Simulation summary

monoclinic Li2Ga2Te3S [C2]
functional: at 0 K, r2SCAN
largest clamped Pockels coefficient r: 5.24 pm/V
largest clamped n³r: 83.1 pm/V
clamped n³r over the permittivity along the field in the best direction: 9.03 pm/V

hexagonal SnICl [P6_3mc]
functional: at 0 K, r2SCAN+rVV10
largest clamped Pockels coefficient r: 6.72 pm/V
largest clamped n³r: 74.8 pm/V
clamped n³r over the permittivity along the field in the best direction: 6.49 pm/V

RbTeO2F [Cm]
functional: at 0 K, r2SCAN
largest clamped Pockels coefficient r: 9.86 pm/V
clamped n³r in the best direction: 55.1 pm/V
largest clamped n³r over the permittivity along the field: 7.40 pm/V

monoclinic Sr3Ga2TiO8 [Pm]
functional: at 0 K, r2SCAN
largest clamped Pockels coefficient r: 2.16 pm/V
largest clamped n³r over the permittivity along the field: 0.82 pm/V
clamped n³r in the best direction: 18.4 pm/V

LaF3 [P-3c1]
functional: at 0 K, the Pockels tensor
largest clamped Pockels coefficient r: 0.00 pm/V
largest clamped n³r over the permittivity along the field: 0.00 pm/V
clamped n³r in the best direction: 0.0 pm/V

monoclinic sodium metavanadate (NaVO3) [Pc]
functional: at 0 K, r2SCAN
largest clamped Pockels coefficient r: 54.07 pm/V
largest clamped n³r: 733.6 pm/V
clamped n³r over the permittivity along the field in the best direction: 30.71 pm/V

Li2GeI4 [P-3m1]
functional: at 0 K, the Pockels tensor
largest clamped Pockels coefficient r: 0.00 pm/V
clamped n³r over the permittivity along the field in the best direction: 0.00 pm/V
largest clamped n³r: 0.00 pm/V

zinc-blende ZnSe [F-43m]
functional: at 0 K, r2SCAN+rVV10
largest clamped Pockels coefficient r: 2.68 pm/V
clamped n³r in the best direction: 43.3 pm/V
largest clamped n³r over the permittivity along the field: 4.66 pm/V

monoclinic CsWO3F [Cm]
functional: at 0 K, r2SCAN
largest clamped Pockels coefficient r: 38.14 pm/V
clamped n³r in the best direction: 295.8 pm/V
largest clamped n³r over the permittivity along the field: 16.65 pm/V

KAg2VO4 [I-42m]
functional: at 0 K, r2SCAN
largest clamped Pockels coefficient r: 5.97 pm/V
clamped n³r in the best direction: 56.5 pm/V
largest clamped n³r over the permittivity along the field: 4.20 pm/V

monoclinic AgCd(NO2)3 [C2]
functional: at 0 K, r2SCAN
largest clamped Pockels coefficient r: 1.10 pm/V
largest clamped n³r: 5.3 pm/V
clamped n³r over the permittivity along the field in the best direction: 1.11 pm/V

BeV2O6 [C222]
functional: at 0 K, PBE
largest clamped Pockels coefficient r: 3.26 pm/V
largest clamped n³r: 28.0 pm/V
largest clamped n³r over the permittivity along the field: 1.09 pm/V